ZrCoZnIn (space group F$\bar{4}$3m), neutral point defect Zn$_{Zr}$, 32-atom cell by LDA -> density of electronic states g(E) within roughly 0.4 eV on either side of the Fermi level 0.643 states/eV per atom, M$_{tot}$ per cell 0.002 Bohr magnetons, highest spin moment of any atom 0.001 Bohr magnetons
Ti$_{2}$Co$_{3}$NiSi$_{3}$Ge (space group P1) by PET-OMat-S (machine-learned potential) -> bulk elastic modulus 166 GPa
Au5In3 (space group Cmcm) by HSE06 -> density of electronic states g(E) within roughly 0.4 eV on either side of the Fermi level 0.264 states/eV per atom
L12 Fe$_{3}$Ga, point defect Ir$_{Ga}$, 1 in 8 by r²SCAN (remark: doubtful: two programs disagree under PBEsol) -> M$_{tot}$ per cell 60.73 Bohr magnetons
HfSnS4 (space group C2/m), Bi substituting for Sn, 1 in 6 by rVV10 -> energy of substitution 0.59 eV
Ti$_{6}$In$_{2}$O (space group Fm$\bar{3}$m), (111) slab, 9.5 Å film by r²SCAN -> WF 4.51 eV
HfGe (space group Fm$\bar{3}$m), point defect Al$_{Ge}$, 1 in 16 by PBEsol -> energy of substitution 1.67 eV
Sr6SiGeO2 (space group Pmn21) by r²SCAN -> ΔH$_{f}$ -1.56 eV/atom